Crystal	Case	Functional	Remark	Result
gaseous WCp(CO)	name: carbonyl(cyclopentadienyl)tungsten	ωB97M-V//ωB97X-D3(BJ)	not checked against measurements; a ground state's spin is unsure; spin-contaminated; the ion may have a lower form	adiabatic electron affinity 0.98 eV
gaseous C3H3N2 (SMILES C1=CN=C[N]1)	-	ωB97M-V//ωB97X-D3(BJ)	not checked against measurements	adiabatic electron affinity 2.52 eV
gaseous HSCH2CH2SH	name: 1,2-ethanedithiol	B2GP-PLYP-D3(BJ)//ωB97X-D3(BJ)	not checked against measurements; the ion is at best metastable	adiabatic electron affinity (anion is a weakly bound complex of fragments) -0.24 eV; VDE of the anionic complex of weakly interacting fragments 2.88 eV
gaseous VO(OH)2	name: dihydroxooxovanadium	CCSD(T)//ωB97X-D3(BJ)	not checked against measurements	adiabatic electron affinity 1.14 eV; vertical detachment energy of the anion 1.67 eV
gaseous Hf(CH2tBu)Cl2	name: dichloro(neopentyl)hafnium	ωB97M-V//ωB97X-D3(BJ)	not checked against measurements	adiabatic electron affinity 1.06 eV
gaseous TeF4	name: tellurium tetrafluoride	B2GP-PLYP-D3(BJ)//ωB97X-D3(BJ)	-	adiabatic electron affinity 2.09 eV
gaseous Si(NH2)	name: amidosilicon	PBE0-D3(BJ)//ωB97X-D3(BJ)	not checked against measurements; a ground state's spin is unsure; the ion is at best metastable	adiabatic electron affinity 0.10 eV; vertical detachment energy of the anion 0.38 eV
gaseous GaMe(CH2tBu)	name: methyl(neopentyl)gallium	ωB97M-V//ωB97X-D3(BJ)	not checked against measurements	adiabatic electron affinity 1.09 eV